Computed values

initially clean Al(100) after adsorption of 9.4 O atoms per nm², reaction O(g) → O(surface), 1.27 nm² cell
functional: r2SCAN+rVV10
remark: this method missed its lab check; a rebuilt layer, which a real surface needn't reach
ΔE$_{r}$ averaged over coverage from 0 to this value: -7.77 eV

GaN(0001) with every outermost Ga singly capped (OH:H$_{2}$O = 3:1), following OH → Br ligand exchange at 1.0 nm⁻², reaction OH(surface) + HBr(g) → Br(surface) + H2O(g), 1.05 nm² cell
functional: r2SCAN+rVV10
remark: not checked against measurements; the polar slab has an unscreened field; the starting surface has a lower form
ΔE$_{r}$ averaged over coverage from 0 to this value: -0.77 eV

α-quartz SiO2(0001) with 9.7 geminal silanols per nm², after adsorbing 2.8 HCl per nm², reaction HCl(g) → HCl(surface, split or whole), 1.44 nm² cell
functional: (RPA+rSE)@PBEsol//r2SCAN+rVV10
remark: not checked against measurements
ΔE$_{r}$ averaged over coverage from 0 to this value: -0.21 eV

surface formed by adsorbing HCl on bare rutile SnO$_{2}$(110) at an areal density of 3.1 nm⁻², reaction HCl(g) → HCl(surface, split or whole), 1.29 nm² cell
functional: rev-vdW-DF2//r2SCAN+rVV10
remark: not checked against measurements; sensitive to the slab's thickness
ΔE$_{r}$ averaged over coverage from 0 to this value: -2.00 eV
mean energy change of the reaction on going from 2.3 nm⁻² to this coverage: -1.70 eV

initially bare Mo(110), after adsorbing 3.6 H per nm², reaction H(g) → H(surface), 0.84 nm² cell
functional: rev-vdW-DF2//r2SCAN+rVV10
remark: r2SCAN+rVV10 missed its lab check
ΔE$_{r}$ averaged over coverage from 0 to this value: -3.14 eV

initially bare Si(100), with buckled dimers (p(2×2)), after adsorbing 10.2 Cl per nm², reaction Cl(g) → Cl(surface), 1.18 nm² cell
functional: HSE06//r2SCAN+rVV10
remark: r2SCAN+rVV10 missed its lab check on metals; a rebuilt layer, which a real surface needn't reach
ΔE$_{r}$ averaged over coverage from 0 to this value: -3.47 eV

Cl-substituted hydroxylated α-Al$_{2}$O$_{3}$(0001), initially 15.3 bridging OH per nm², with 0.7 per nm² of them replaced by Cl, reaction OH(surface) + 1/2 Cl2(g) → Cl(surface) + 1/2 O2(g) + 1/2 H2(g), 1.37 nm² cell
functional: r2SCAN+rVV10
remark: not checked against measurements
ΔE$_{r}$ averaged over coverage from 0 to this value: 1.88 eV

a-Si$_{3}$N$_{4}$ with mixed NH$_{2}$/NH termination (restructured, 3.4 NH$_{2}$ groups/nm² exchanged for Cl), reaction NH2(surface) + 1/2 Cl2(g) → Cl(surface) + 1/2 N2(g) + H2(g), 1.16 nm² cell
functional: r2SCAN+rVV10
remark: not checked against measurements; a rebuilt layer, which a real surface needn't reach; its edge-sharing tetrahedra may be unusually reactive; one patch of a glass that a learned potential made
ΔE$_{r}$ averaged over coverage from 0 to this value: -0.34 eV

OH-covered m-ZrO$_{2}$($\bar{1}$11) with 4.5 nm⁻² bridge-bonded OH, after one-for-one F-for-OH exchange of 4.5 OH nm⁻², reaction OH(surface) + 1/2 F2(g) → F(surface) + 1/2 O2(g) + 1/2 H2(g), 1.33 nm² cell
functional: RPBE//r2SCAN+rVV10
remark: not checked against measurements
ΔE$_{r}$ averaged over coverage from 0 to this value: -0.89 eV

initially bare InP(110), after adsorbing 4.1 HF per nm², reaction HF(g) → HF(surface, split or whole), 1.47 nm² cell
functional: r2SCAN+rVV10
remark: this method missed its lab check on metals; a rebuilt layer, which a real surface needn't reach
ΔE$_{r}$ averaged over coverage from 0 to this value: -1.21 eV
mean energy change of the reaction on going from 2.0 nm⁻² to this coverage: -1.23 eV

surface obtained from the bare (111) face of bixbyite-structured In$_{2}$O$_{3}$ by exchanging 3.4 O per nm² for 2 F apiece, reaction O(surface) + 2 HF(g) → 2 F(surface) + H2O(g), 1.78 nm² cell
functional: rev-vdW-DF2//r2SCAN+rVV10
remark: not checked against measurements; a rebuilt layer, which a real surface needn't reach
ΔE$_{r}$ averaged over coverage from 0 to this value: -1.52 eV
mean energy change of the reaction on going from 1.7 nm⁻² to this coverage: -1.13 eV

Br/Ge(100), coverage 7.8 Br nm⁻², adsorbed on the clean p(2×2) buckled-dimer reconstruction, reaction 1/2 Br2(g) → Br(surface), 1.28 nm² cell
functional: HSE06//r2SCAN+rVV10
remark: r2SCAN+rVV10 missed its lab check on metals; a rebuilt layer, which a real surface needn't reach
ΔE$_{r}$ averaged over coverage from 0 to this value: -1.44 eV
mean energy change of the reaction on going from 6.2 nm⁻² to this coverage: -0.14 eV

initially bare Cu(110), after adsorbing 5.6 Cl per nm², reaction 1/2 Cl2(g) → Cl(surface), 0.72 nm² cell
functional: rev-vdW-DF2//r2SCAN+rVV10
remark: r2SCAN+rVV10 missed its lab check
ΔE$_{r}$ averaged over coverage from 0 to this value: -2.23 eV
mean energy change of the reaction on going from 2.8 nm⁻² to this coverage: -2.25 eV

hydroxylated (0001) face of hexagonal-phase La$_{2}$O$_{3}$ in a rearranged configuration with OH, after exchanging 5.0 OH per square nanometer for chlorine, reaction OH(surface) + 1/2 Cl2(g) → Cl(surface) + 1/2 O2(g) + 1/2 H2(g), 1.20 nm² cell
functional: HSE06//r2SCAN+rVV10
remark: not checked against measurements; a rebuilt layer, which a real surface needn't reach
ΔE$_{r}$ averaged over coverage from 0 to this value: 0.71 eV

initially bare Ir(111), after adsorbing 15.7 H per nm², reaction 1/2 H2(g) → H(surface), 0.76 nm² cell
functional: RPBE//r2SCAN+rVV10
remark: r2SCAN+rVV10 missed its lab check
ΔE$_{r}$ averaged over coverage from 0 to this value: -0.20 eV
mean energy change of the reaction on going from 11.8 nm⁻² to this coverage: -0.01 eV

initially bare W(110), after adsorbing 14.2 H per nm², reaction H(g) → H(surface), 0.85 nm² cell
functional: rev-vdW-DF2//r2SCAN+rVV10
remark: r2SCAN+rVV10 missed its lab check
ΔE$_{r}$ averaged over coverage from 0 to this value: -3.14 eV